formula; system; functional; remark; deformation energy of the surface [eV]; E_def(adsorbate) [eV]; interaction energy of the deformed adsorbate and surface [eV]; E_c^nl contribution to E_ads [eV]; ΔE_ZPE on adsorption [eV]; harmonic wavenumber of the highest-frequency adsorbate mode [cm-1]
F2 adsorbed on dried amorphous SiO2, with strained, exposed Si and 1.4 free OH per nm²; coverage 0.69 per nm², intact; r2SCAN+rVV10; "one small patch, and a learned potential made the glass; the surface is metastable, as it has a lower form; at best metastable, as a reacted form is lower in r2SCAN+rVV10"; 0.00; 0.00; -0.29; -0.16; 0.02; 978